Compound, Space group, Case, Functional, Remark, Result
hexagonal NpTiU, #187, -, r2SCAN, -, density 16.07 g/cm³; cohesive energy 4.85 eV/atom; states at Fermi level 1.014 per eV per atom
monoclinic Ba3NNb5O14, #7, -, "HSE06, on the structure from r2SCANh, of the electrons alone, at long wavelengths", -, refractive index in HSE06 2.186; birefringence in HSE06 0.034
tetragonal AuCuSiTe4Zn, #82, -, r2SCAN, -, bulk modulus 56 GPa
Lu4GeAs3, Pm-3m, -, r2SCAN, -, energy of formation -1.43 eV per atom
cubic HfMo, #221, -, r2SCAN, -, energy of formation 0.06 eV per atom
tetragonal As4HgMgSi2, #82, -, a fit to the RPA's screening (on r2SCAN's bands), -, inverse range of the screening 1.19 Å⁻¹
tetragonal CrCuS4Ti, #91, -, r2SCAN+rVV10, -, bulk modulus 101 GPa
Li3Pt4Ge, R-3m, -, r2SCAN, -, energy of formation -0.63 eV per atom
rhombohedral AlMg6Na3O24P6, #167, -, "r2SCAN, of the electrons alone, at long wavelengths", -, refractive index 1.639; birefringence 0.017
D03 Co3Fe, -, -, G0W0@PBEsol, -, lifetime of electrons at 2 eV by G0W0 from PBEsol 2.5 fs; inelastic mean free path of electrons at 2 eV by G0W0 from PBEsol 2.0 nm; inelastic mean free path of electrons at 5 eV by G0W0 from PBEsol 1.2 nm; lifetime of holes at 2 eV by G0W0 from PBEsol 3.1 fs; inelastic mean free path of holes at 2 eV by G0W0 from PBEsol 0.6 nm; ratio of majority to minority electrons' paths at 2 eV by G0W0 from PBEsol 14.6
Pd3Si2, P21/m, (102) surface, r2SCAN, perhaps lowered by a distortion, surface energy 1.20 J/m²
triclinic MgNb6O16, #1, -, PBEsol, -, volume 11.7 Å³ per atom
rhombohedral F4N4Y5Zr, #166, -, r2SCAN+D4, -, net moment 0.00 μB per atom
tetragonal AuGaTe2, #122, -, HSE06+D3, -, calculated band gap 0.46 eV
tetragonal N5NbTi4, #87, -, r2SCAN, -, shear modulus 192 GPa; Young's modulus 475 GPa
hexagonal BaCu, #194, spin-orbit: if heavy, isotropic Eliashberg theory in r2SCAN, -, "superconducting temperature by isotropic Eliashberg theory in r2SCAN, with any correction for spin-orbit coupling 0.0 K"